Relaxed structures from a DFT study of Re on Ga's site in GaAlAs2 (P-4m2)

They can include metastable forms and reference structures, such as a clean host or a free molecule. Learned potentials proposed many of the starting structures, and made any amorphous part.

A periodic cell (Al12As24Ga11Re), relaxed in DD-RSH-CAM with forces of up to 0.17 eV/Å left:
48
Lattice="-4.0142 -8.0284 -5.6691 4.0142 -8.0284 5.6691 -8.0284 4.0142 5.6691" pbc="T T T"
Al -6.031 -6.038 -2.845
As -2.007 -12.051 -1.439
As -6.02 -8.038 -1.437
As -2.003 -8.038 -1.437
As -6.029 -4.031 -1.438
As -2.009 -4.033 -1.446
Ga -4.01 -8.044 -0.007
Ga -8.039 -4.033 -0.005
Ga -4.015 -4.026 -0.01
As -0.001 -14.124 1.393
As 0.013 -10.057 1.421
As -4.017 -10.05 1.427
As -8.025 -6.039 1.424
As -4.006 -6.034 1.415
As 0.015 -6.031 1.429
As -8.024 -2.017 1.407
As -4.014 -2.02 1.418
As 0.001 -1.96 1.378
Al -6.032 -10.053 2.83
Al -2.001 -10.053 2.827
Al -10.036 -6.029 2.822
Al -6.015 -6.035 2.825
Al -2.001 -6.033 2.829
Al -10.027 -2.025 2.815
Al -6.023 -2.02 2.822
Al -2.003 -2.014 2.822
As -6.021 -8.044 4.223
As -1.994 -8.046 4.229
As -6.026 -4.027 4.226
As -2.008 -4.023 4.228
As -6.026 -0.016 4.226
As -6.082 -12.056 4.276
As 2.065 -8.048 4.278
Ga -8.024 -8.058 5.655
Ga -4.009 -8.039 5.653
Ga 0.01 -8.038 5.672
Ga -8.025 -4.026 5.668
Ga -4.017 -4.029 5.657
Ga 0 -4.021 5.661
Ga -8.031 -0.006 5.655
Ga -4.016 -0.009 5.657
As -4.015 -6.036 7.081
As -0.015 -6.024 7.092
As -4.016 -2.018 7.076
Al -6.007 -6.041 8.5
Al -2.02 -6.033 8.504
Al -6.002 -2.019 8.506
Re -4.018 -4.019 11.33

A periodic cell (Al12As24Ga11Re, charge -1, net moment 1 μB), relaxed in DD-RSH-CAM with forces of up to 0.16 eV/Å left:
48
Lattice="-4.0142 -8.0284 -5.6691 4.0142 -8.0284 5.6691 -8.0284 4.0142 5.6691" pbc="T T T"
Al -2.023 -10.051 -2.819
Al -6.015 -6.024 -2.826
Al -2.017 -6.012 -2.826
As -1.99 -12.073 -1.435
As -6.024 -8.027 -1.423
As -1.996 -8.029 -1.433
As -6.046 -4.011 -1.425
As -2.003 -4.001 -1.43
Ga 0.007 -12.127 0.022
Ga -4.002 -8.025 -0.007
Ga 0 -8.034 0.009
Ga -8.086 -4.015 -0.024
Ga -4.02 -4.004 -0.008
Ga -0.005 -3.953 0.025
As -0.004 -14.158 1.446
As 0.019 -10.069 1.403
As -4.004 -10.039 1.409
As -8.05 -6.022 1.425
As -4.013 -6.016 1.422
As 0.01 -6.01 1.413
As -8.049 -2.008 1.413
As -4.007 -2.008 1.431
As -0.008 -1.915 1.44
Al -6.024 -10.058 2.798
Al -1.991 -10.047 2.821
Al -6.033 -6.036 2.824
Al -1.998 -6.036 2.828
Al -6.034 -2.001 2.816
Al -1.997 -2.011 2.848
As -6.086 -12.051 4.203
As -6.032 -8.056 4.213
As -1.976 -8.047 4.231
As 2.109 -8.042 4.244
As -6.034 -4.018 4.218
As -2.013 -4.034 4.237
As -6.042 0.007 4.222
Ga -4.011 -8.044 5.635
Ga 0.072 -8.044 5.64
Re -8.003 -12.045 5.658
Ga -4.025 -4.038 5.654
Ga 0.012 -4.032 5.66
Ga -4.03 0.005 5.655
As -4.018 -6.048 7.071
As 0.013 -6.041 7.082
As -4.021 -2.013 7.058
Al -6.01 -6.019 8.493
Al -2.004 -6.021 8.471
Al -6.007 -2.034 8.493

A periodic cell (Al12As24Ga11Re, charge -2, net moment 2 μB), relaxed in DD-RSH-CAM with forces of up to 0.13 eV/Å left:
48
Lattice="-4.0142 -8.0284 -5.6691 4.0142 -8.0284 5.6691 -8.0284 4.0142 5.6691" pbc="T T T"
Al -5.99 -6.008 -2.852
Al -2.02 -10.054 -2.826
Al -2.028 -6.002 -2.834
As -1.995 -12.074 -1.431
As -6.022 -8.011 -1.433
As -1.994 -8.024 -1.442
As -6.006 -3.998 -1.431
As -1.965 -3.992 -1.43
Ga -8.027 -8.027 0
Ga -4 -8.017 -0.014
Ga -0.01 -8.026 0.013
Ga -8.04 -4.007 -0.029
Ga -3.988 -3.989 -0.02
Ga -0.02 -12.155 0.057
Ga 0.013 -3.913 0.058
As 0.011 -14.209 1.431
As 0.011 -10.065 1.395
As -4.011 -10.03 1.407
As -8.035 -6.016 1.428
As -4.017 -6.002 1.418
As -0.007 -5.993 1.403
As -8.043 -2.003 1.422
As -4.003 -2.003 1.434
As 0.026 -1.865 1.441
Al -6.013 -10.075 2.834
Al -1.994 -10.034 2.82
Al 1.996 -10.013 2.84
Al 1.991 -6.053 2.833
Al -6.03 -6.038 2.836
Al -2.009 -6.029 2.833
Al -6.027 -1.989 2.825
Al -1.968 -1.994 2.827
As -6.061 -8.052 4.233
As -2.033 -8.037 4.239
As 2.014 -8.03 4.242
As -6.032 -4.011 4.228
As -2.023 -4.019 4.234
As -6.027 0.013 4.239
As -6.037 -12.046 4.259
Ga 0.02 -8.038 5.636
Ga -4.046 -8.027 5.658
Ga -4.023 -4.032 5.672
Ga 0.005 -4.029 5.66
As -4.017 -6.032 7.107
As 0.01 -6.037 7.083
As -4.022 -2.014 7.09
Al -1.985 -5.991 8.507
Re -4.029 -4.023 11.27

A periodic cell (Al12As24Ga11Re, charge +4), relaxed in DD-RSH-CAM:
48
Lattice="-4.0142 -8.0284 -5.6691 4.0142 -8.0284 5.6691 -8.0284 4.0142 5.6691" pbc="T T T"
Re -4.037 -8.001 -5.64
Al -6.063 -6.067 -2.825
As -6.034 -4.035 -1.48
As -2.032 -12.018 -1.419
As -5.998 -8.034 -1.417
As -2.023 -8.017 -1.395
As -2.051 -4.003 -1.417
Ga -4.035 -12.011 -0.004
Ga -4.027 -8.038 0.032
Ga -4.057 -4.055 0.01
Ga -7.944 -4.047 0.069
As 0.035 -14.064 1.34
As -0.004 -1.919 1.329
As -4.023 -10.055 1.449
As -8.024 -6.067 1.425
As -4.019 -6.036 1.431
As -8.005 -2.003 1.4
As -4.03 -2.037 1.411
As -0.013 -10.013 1.46
As 0.001 -6.032 1.451
Al -6.045 -9.971 2.787
Al -2.026 -10.036 2.839
Al -6.01 -6.017 2.826
Al -2.018 -6 2.824
Al -6.024 -2.035 2.845
Al -9.971 -5.988 2.867
Al -9.957 -2.027 2.86
Al -2.084 -1.996 2.867
As -5.977 -8.031 4.237
As -1.982 -8.014 4.199
As -6.015 -4.029 4.246
As -1.985 -4.008 4.214
As -5.997 -0.007 4.245
As -6.167 -12.076 4.331
As 2.077 -8.014 4.35
Ga -8.004 -7.916 5.576
Ga -3.993 -4.003 5.625
Ga -8.022 -0.107 5.579
Ga -3.976 -8.028 5.657
Ga -8 -4.01 5.659
Ga -3.995 -0.024 5.659
Ga -0.115 -8.031 5.764
As -4.008 -6 7.056
As -0.002 -5.981 7.09
As -4.02 -2.034 7.074
Al -5.988 -6.075 8.45
Al -2.025 -6.104 8.442
Al -5.99 -1.92 8.469

A periodic cell (Al12As24Ga11Re, charge +4), relaxed in DD-RSH-CAM with forces of up to 0.11 eV/Å left:
48
Lattice="-4.0142 -8.0284 -5.6691 4.0142 -8.0284 5.6691 -8.0284 4.0142 5.6691" pbc="T T T"
Al -6.054 -6.054 -2.843
As -6.024 -4.04 -1.464
As -2.035 -12.013 -1.431
As -6.017 -8.018 -1.408
As -2.013 -8.011 -1.398
As -2.024 -4.022 -1.425
Re -0.013 -16.037 0.009
Ga -4.02 -8.042 0.003
Ga -7.974 -4.039 0.037
Ga -4.034 -4.033 -0.013
As 0.028 -14.056 1.367
As -8.025 -6.042 1.436
As -4.008 -6.021 1.44
As 0.011 -6.026 1.449
As -8.003 -2.015 1.406
As -4.027 -2.028 1.422
As -0.027 -1.95 1.367
As -4.021 -10.042 1.452
As 0.001 -10.032 1.453
Al -6.048 -10.001 2.802
Al -2.012 -10.042 2.834
Al -9.996 -5.991 2.845
Al -6.012 -6.026 2.824
Al -2.003 -6.021 2.827
Al -9.982 -2.023 2.832
Al -6.024 -2.019 2.839
Al -2.061 -1.985 2.853
As -5.992 -8.029 4.24
As -1.989 -8.031 4.223
As -1.997 -3.998 4.226
As -6.008 -0.006 4.24
As -6.094 -12.048 4.293
As 2.042 -8.039 4.314
As -6.019 -4.02 4.252
Ga -8.019 -7.956 5.595
Ga -4 -4.019 5.629
Ga -8.016 -0.064 5.606
Ga -3.99 -8.033 5.653
Ga -0.077 -8.02 5.739
Ga -8.01 -4.027 5.67
Ga -0.013 -3.996 5.657
Ga -4.013 -0.012 5.653
As -4.014 -6.014 7.069
As -0.017 -5.986 7.105
As -4.021 -2.013 7.078
Al -5.992 -6.063 8.471
Al -2.033 -6.074 8.47
Al -5.989 -1.956 8.488

A periodic cell (Al12As24Ga11Re, charge -4), relaxed in DD-RSH-CAM with forces of up to 0.14 eV/Å left:
48
Lattice="-4.0142 -8.0284 -5.6691 4.0142 -8.0284 5.6691 -8.0284 4.0142 5.6691" pbc="T T T"
Al -2.009 -10.126 -2.766
Al -5.965 -5.864 -2.78
Al -2.007 -5.911 -2.791
As -5.998 -7.974 -1.464
As -1.947 -8.01 -1.459
As -1.98 -12.128 -1.366
As -1.953 -3.935 -1.357
As -6.218 -3.96 -1.271
Re -11.624 -4.006 -0.055
Ga -4.077 -3.951 -0.102
Ga -8.019 -7.983 -0.039
Ga -3.964 -8.001 -0.037
Ga 0.016 -8.031 0.032
Ga 0.032 -12.185 0.119
Ga 0.045 -3.887 0.115
Ga -9.222 -4.006 0.662
As 0.055 -10.059 1.429
As -3.959 -10.008 1.382
As -4.009 -5.973 1.387
As 0.045 -6.005 1.444
As -3.988 -1.996 1.42
As 0.023 -14.251 1.483
As -8.034 -6.057 1.476
As -8.028 -1.96 1.464
As 0.055 -1.816 1.462
Al -6.014 -10.031 2.733
Al -6.016 -6.04 2.834
Al -2.005 -6.047 2.816
Al -6.01 -1.975 2.822
Al -1.958 -1.985 2.818
Al -1.959 -10.132 2.872
As -5.739 -12.05 3.935
As -6.047 -8.069 4.211
As -1.959 -8.06 4.204
As -6.015 -4.006 4.217
As -1.998 -4.032 4.224
As -6.036 0.034 4.228
As 2.337 -8.057 4.347
Ga -4.003 -8.082 5.599
Ga 0.176 -8.053 5.561
Ga 0.004 -4.066 5.707
Ga -4.005 -4.033 5.657
As -4.028 -6.073 7.021
As -4.029 -1.982 7.029
As 0.062 -6.098 7.083
Al -2.005 -6.043 8.403
Al -5.968 -5.959 8.536
Al -5.971 -2.104 8.557

A periodic cell (Al12As24Ga11Re, charge -3, net moment 1 μB), relaxed in DD-RSH-CAM:
48
Lattice="-4.0142 -8.0284 -5.6691 4.0142 -8.0284 5.6691 -8.0284 4.0142 5.6691" pbc="T T T"
Al -5.957 -5.882 -2.773
Al -1.968 -5.904 -2.765
Al -1.975 -10.127 -2.746
As -5.996 -7.983 -1.452
As -1.943 -8.01 -1.452
As -1.963 -12.127 -1.355
As -6.222 -3.983 -1.272
As -1.956 -3.931 -1.344
Ga -4.085 -3.97 -0.101
Ga -8.027 -7.982 -0.046
Ga -3.961 -8.006 -0.033
Re -11.713 -4.006 -0.006
Ga 0.052 -12.164 0.099
Ga 0.046 -3.906 0.101
Ga -9.272 -4.007 0.663
As 0.056 -10.059 1.427
As -3.942 -10.011 1.385
As -4 -5.983 1.392
As 0.052 -6.006 1.442
As -8.035 -1.972 1.44
As -3.987 -2.007 1.418
As 0.065 -14.193 1.51
As -8.043 -6.043 1.453
As 0.081 -1.868 1.493
Al -5.998 -10.022 2.724
Al -6.019 -6.026 2.814
Al -1.993 -6.038 2.817
Al -6.018 -1.986 2.808
Al -1.962 -1.985 2.823
Al -1.949 -10.147 2.878
As -5.828 -12.048 3.952
As -6.034 -8.059 4.198
As -1.948 -8.061 4.203
As -6.009 -4.005 4.214
As -1.986 -4.022 4.224
As -6.039 0.026 4.218
As 2.25 -8.053 4.308
Ga -3.998 -8.078 5.593
Ga 0.138 -8.049 5.598
Ga 0.016 -4.051 5.698
Ga -8.003 -4.018 5.694
Ga -3.997 -4.025 5.65
As -4.013 -6.071 7.014
As -4.018 -1.978 7.024
As 0.073 -6.078 7.083
Al -1.991 -6.049 8.399
Al -5.963 -5.99 8.52
Al -5.964 -2.07 8.541

A periodic cell (Al12As24Ga11Re, charge -2), relaxed in DD-RSH-CAM:
48
Lattice="-4.0142 -8.0284 -5.6691 4.0142 -8.0284 5.6691 -8.0284 4.0142 5.6691" pbc="T T T"
Al -2.016 -10.049 -2.786
Al -5.987 -6.021 -2.817
Al -2.016 -5.997 -2.791
As -1.988 -12.097 -1.437
As -6.024 -8.017 -1.41
As -1.993 -8.022 -1.416
As -6.048 -3.998 -1.423
As -2.007 -3.962 -1.425
Ga 0.009 -12.148 0.032
Ga -3.999 -8.013 0.01
Ga 0.001 -8.03 0.017
Ga -8.118 -4.001 -0.034
Ga -4.022 -3.982 -0.002
Ga -0.007 -3.917 0.04
Re -0.026 -0.005 0.023
As 0.013 -10.073 1.388
As -4.007 -10.039 1.412
As -8.059 -6.007 1.43
As -4.019 -5.998 1.429
As -0.006 -5.994 1.391
As -8.054 -2.008 1.43
As -3.999 -1.99 1.439
As 0.028 -14.163 1.471
As 0.021 -1.903 1.479
Al -6.03 -10.085 2.804
Al -1.988 -10.039 2.821
Al -6.043 -6.035 2.825
Al -1.996 -6.034 2.829
Al -6.031 -1.984 2.82
Al -1.98 -1.994 2.858
As -6.143 -12.048 4.237
As -6.031 -8.061 4.205
As -1.971 -8.042 4.234
As 2.107 -8.032 4.207
As -6.039 -4.011 4.214
As -2.003 -4.032 4.234
As -6.045 0.028 4.219
Ga -4.011 -8.048 5.638
Ga 0.097 -8.028 5.64
Ga -4.024 -4.03 5.642
Ga 0.018 -4.04 5.67
Ga -4.035 0.017 5.661
As -4.017 -6.036 7.057
As 0.023 -6.039 7.104
As -4.023 -2.011 7.054
Al -6.015 -5.994 8.474
Al -2.009 -5.986 8.476
Al -6.023 -2.044 8.47

A periodic cell (Al12As24Ga11Re, charge -1, net moment 3 μB), relaxed in DD-RSH-CAM:
48
Lattice="-4.0142 -8.0284 -5.6691 4.0142 -8.0284 5.6691 -8.0284 4.0142 5.6691" pbc="T T T"
Al -2.002 -10.051 -2.817
Al -6.013 -6.025 -2.837
Al -2.005 -6.021 -2.828
As -1.996 -12.075 -1.434
As -6.021 -8.028 -1.429
As -1.995 -8.031 -1.434
As -5.997 -4.01 -1.435
As -1.971 -3.999 -1.438
Ga -0.014 -12.152 0.04
Ga -4.003 -8.028 -0.01
Ga -0.002 -8.034 0.007
Ga -8.015 -4.019 -0.024
Ga -3.986 -4.006 -0.019
Ga 0.013 -3.929 0.037
As 0.006 -10.073 1.394
As -4.009 -10.038 1.41
As -8.031 -6.025 1.425
As -4.015 -6.017 1.415
As -0.008 -6 1.398
As -8.034 -2.012 1.417
As -4.006 -2.012 1.426
As 0.004 -14.196 1.456
As 0.024 -1.889 1.455
Al -6.016 -10.061 2.819
Al -1.995 -10.042 2.821
Al -6.025 -6.041 2.832
Al -2.008 -6.034 2.826
Al -6.024 -2.002 2.825
Al -1.988 -2.002 2.832
As -5.989 -12.054 4.222
As -6.054 -8.055 4.231
As -2.037 -8.041 4.232
As 1.965 -8.032 4.204
As -6.03 -4.02 4.225
As -2.016 -4.026 4.228
As -6.022 0.003 4.235
Ga -0.007 -8.045 5.638
Ga -4.043 -8.036 5.655
Ga -4.02 -4.034 5.658
Ga 0.004 -4.027 5.657
Ga -4.014 -0.006 5.669
As -4.012 -6.035 7.094
As 0.009 -6.04 7.075
As -4.019 -2.025 7.083
Al -6.026 -6.02 8.487
Al -1.988 -6.019 8.489
Al -6.035 -2.022 8.482
Re -4.028 -4.026 11.246

A periodic cell (Al12As24Ga11Re, charge -1, net moment 1 μB), relaxed in DD-RSH-CAM with forces of up to 0.18 eV/Å left:
48
Lattice="-4.0142 -8.0284 -5.6691 4.0142 -8.0284 5.6691 -8.0284 4.0142 5.6691" pbc="T T T"
Al -1.998 -10.053 -2.811
Al -5.988 -6.026 -2.839
Al -1.995 -6.016 -2.818
As -1.991 -12.078 -1.431
As -6.023 -8.029 -1.43
As -1.998 -8.033 -1.426
As -6.041 -4.017 -1.431
As -2.001 -3.996 -1.431
Ga 0.007 -12.126 0.016
Ga -4.009 -8.034 -0.003
Ga 0.002 -8.035 0.005
Ga -8.089 -4.021 -0.026
Ga -4.016 -4.008 -0.01
Ga -0.001 -3.95 0.017
As 0.044 -14.16 1.43
As 0.007 -10.072 1.394
As -4.016 -10.046 1.422
As -8.035 -6.025 1.426
As -4.01 -6.022 1.421
As -0.003 -6.002 1.395
As -8.028 -2.017 1.421
As -3.993 -2.001 1.419
As 0.04 -1.921 1.438
Al -6.032 -10.073 2.83
Al -1.995 -10.05 2.818
Al -6.026 -6.033 2.825
Al -1.997 -6.03 2.824
Al -6.013 -2.004 2.816
Al -1.976 -2.012 2.835
As -6.027 -8.049 4.216
As -1.996 -8.044 4.224
As 2.047 -8.034 4.183
As -6.026 -4.017 4.222
As -2.004 -4.029 4.236
As -6.032 -0.001 4.224
As -6.135 -12.056 4.272
Ga 0.041 -8.028 5.64
Re 3.949 -8.04 5.65
Ga -4.014 -8.047 5.65
Ga -4.018 -4.026 5.657
Ga 0.013 -4.031 5.664
Ga -4.022 0.003 5.658
As -4.011 -6.039 7.071
As 0.012 -6.033 7.099
As -4.018 -2.009 7.069
Al -6.021 -6.03 8.473
Al -2.008 -6.011 8.498
Al -6.026 -2.014 8.471
